DFT results

Crystal & Space group & Case & Method & Result \\
\hline
CdH6Pt & #148 & - & HSE06 hybrid DFT & lowest optical phonon at the zone centre (negative if imaginary) -27.02 cm⁻¹ \\
Hg3STe2 & #36 & - & r2SCAN meta-GGA & lowest optical phonon at the zone centre (negative if imaginary) 17.66 cm⁻¹; mean lattice thermal conductivity at 300 K 0.394 W/(m K); mean lattice thermal conductivity at 300 K with a single isotope of each element 0.394 W/(m K) \\
AuLaSe2 & #12 & at the lattice parameters of LaAuS2 & DFT (PBEsol) & lowest optical phonon at the zone centre (negative if imaginary) -29.39 cm⁻¹ \\
CuPd2Sn & #139 & - & MACE-MPA-0 (machine-learned potential) & lowest optical phonon at the zone centre (negative if imaginary) 94.80 cm⁻¹ \\
ordered Ta0.5Nb0.5Mo4 & #65 & - & r2SCAN meta-GGA & lowest optical phonon at the zone centre (negative if imaginary) 113.0 cm⁻¹ \\
As2In5N2P & #160 & (0001) plane strained biaxially by +0.8% & r2SCAN meta-GGA & lowest optical phonon at the zone centre (negative if imaginary) 33.61 cm⁻¹ \\
ordered AgAlSe1.5Te0.5 & #5 & - & r2SCAN meta-GGA & lowest optical phonon at the zone centre (negative if imaginary) 27.41 cm⁻¹; mean electronic relative permittivity 6.492; long-wavelength refractive index (mean over directions) 2.548 \\
Ba2Co2RhAuB4 & C222 & - & DFT (PBEsol) & lowest optical phonon at the zone centre (negative if imaginary) 85.83 cm⁻¹ \\
Ag2Au & #139 & - & PET-OMat-S (machine-learned potential) & lowest optical phonon at the zone centre (negative if imaginary) 74.32 cm⁻¹ \\
ZrIr2In & P4/mmm & - & HSE06 hybrid DFT & lowest optical phonon at the zone centre (negative if imaginary) 117.4 cm⁻¹ \\
2H-CuO2Sc & - & +2.25% shear, axes [0001] and [11-20] & DFT (PBEsol) & lowest optical phonon at the zone centre (negative if imaginary) 49.03 cm⁻¹ \\
Ag2Ba2S2Se & #12 & (001) plane strained biaxially by +1.5% & SevenNet-l3i5 (machine-learned potential) & lowest optical phonon at the zone centre (negative if imaginary) 45.08 cm⁻¹ \\
RaCaSe2 & R-3m & - & HSE06 hybrid DFT & lowest optical phonon at the zone centre (negative if imaginary) 79.73 cm⁻¹ \\
Rh3Sn & #139 & - & SevenNet-l3i5 (machine-learned potential) & lowest optical phonon at the zone centre (negative if imaginary) 99.67 cm⁻¹ \\
Pd5Rh & #123 & -3% (100) biaxial strain, out-of-plane dimension fixed & DFT (PBEsol) & lowest optical phonon at the zone centre (negative if imaginary) 86.56 cm⁻¹ \\
AgF2Na & #11 & uniaxially strained by +2% along [100], zero transverse strain & DFT (PBEsol) & lowest optical phonon at the zone centre (negative if imaginary) 55.26 cm⁻¹ \\